Simulation summary

We ran HSE06-D3(BJ)//r2SCAN+rVV10 on the reaction Y(OCH3)2* + F* → Y vacancy + YF(OCH3)2(g) at a top Y atom (originally bonded to 8 F) on YF$_3$ surface with (010) orientation (1.66 nm² surface cell) (remark: not checked against measurements) and found that its energy change on desorption of the etch product is 6.11 eV. We ran r2SCAN+rVV10 on the reaction Sc(tfac)3* → Sc vacancy + Sc(tfac)3(g) (tfac = trifluoroacetylacetonate) at a top Sc atom (originally bonded to 5 F) on ScF$_3$(100), fivefold site (1.62 nm² surface cell) (remark: not checked against measurements; a state may be metastable; crowded by its periodic images; includes a rearrangement of the surface; the vacancy's form may be peculiar to r2SCAN+rVV10) and found that its energy change on desorption of the etch product is 3.08 eV. When the reaction Hf(tfac)2* + 2 F* → Hf vacancy + HfF2(tfac)2(g) (tfac = trifluoroacetylacetonate) at a top Hf atom (originally bonded to 6 F; already out on the surface, 6.3 Å from its lattice site) on fluorinated m-HfO$_2$(-111), F areal density 18.3 × 10¹⁴ cm⁻² (reconstructed surface, 1.31 nm² cell) is calculated with HSE06-D3(BJ)//r2SCAN+rVV10 (remark: not checked against measurements; crowded by its periodic images; the surface has many rebuilt forms, and lower ones may exist; the surface is metastable, as it has a lower form), the energy change on desorption of the etch product is 3.67 eV. When the reaction Al(en)* + 3 F* → Al vacancy + AlF3(en)(g) (en = ethylenediamine) at a top Al atom (originally bonded to 6 F) on 6-fold site of α-AlF$_3$(01-12) (1.92 nm² surface cell) is calculated with HSE06-D3(BJ)//r2SCAN+rVV10 (remark: not checked against measurements), the energy change on desorption of the etch product is 7.00 eV. When the reaction Hf(CF3COO)4* → Hf vacancy + Hf(CF3COO)4(g) at a top Hf atom (originally bonded to 6 F) on HfF$_4$ surface with (100) orientation (1.52 nm² surface cell) is calculated with RPBE//r2SCAN+rVV10 (remark: not checked against measurements; a state may be metastable), the energy change on desorption of the etch product is -0.86 eV. We ran rev-vdW-DF2//r2SCAN+rVV10 on the reaction Mg(CH3COO)2* → Mg vacancy + Mg(CH3COO)2(g) at a top Mg atom (originally bonded to 5 F) on MgF2(110) (1.58 nm² cell) (remark: not checked against measurements; a state may be metastable) and found that its energy change on desorption of the etch product is 4.80 eV. We ran HSE06-D3(BJ)//r2SCAN+rVV10 on the reaction Sr(py)2* + 2 F* → Sr vacancy + SrF2(py)2(g) (py = pyridine) at a top Sr atom (originally bonded to 7 F) on SrF2(111) (1.29 nm² cell) (remark: not checked against measurements; a state may be metastable; crowded by its periodic images) and found that its energy change on desorption of the etch product is 5.90 eV. We ran rev-vdW-DF2//r2SCAN+rVV10 on the reaction Ga(HCOO)* + 2 F* → GaF2(HCOO)(g) at the added Ga atom (originally bonded to 6 F) on GaF$_3$(01-12) plus one GaF$_3$ unit (2.01 nm² surface cell) (remark: not checked against measurements; a state may be metastable) and found that its energy change on desorption of the etch product is 2.36 eV. We ran r2SCAN+rVV10 on the reaction Al(CH3COO)2* + F* → Al vacancy + AlF(CH3COO)2(g) at a top Al atom (originally bonded to 3 O and 3 F) on fluorinated α-Al$_2$O$_3$(0001) with 15.3 F/nm² (1.37 nm² surface cell) (remark: not checked against measurements) and found that its energy change on desorption of the etch product is 3.00 eV. We ran r2SCAN+rVV10 on the reaction Zn(Me2amd)* + F* → ZnF(Me2amd)(g) (Me2amd = N,N'-dimethylacetamidinate) at the added Zn atom (originally bonded to 5 F) on ZnF$_2$(110) plus one ZnF$_2$ unit (1.65 nm² surface cell) (remark: not checked against measurements) and found that its energy change on desorption of the etch product is 2.98 eV. When the reaction Zr(NH3)2* + 4 F* → Zr vacancy + ZrF4(NH3)2(g) at a top Zr atom (originally bonded to 6 F) on amorphous-phase ZrF$_4$ (1.39 nm² surface cell) is calculated with RPBE//r2SCAN+rVV10 (remark: not checked against measurements; one site of one small amorphous model), the energy change on desorption of the etch product is 1.64 eV. When the reaction Cu(HCOO)* → Cu vacancy + Cu(HCOO)(g) at a top Cu atom (originally bonded to 3 Cl) on CuCl(110) (1.60 nm² cell) is calculated with HSE06-D3(BJ)//r2SCAN+rVV10 (remark: not checked against measurements; the whole slab distorted, so it may not be the real surface), the energy change on desorption of the etch product is 2.64 eV.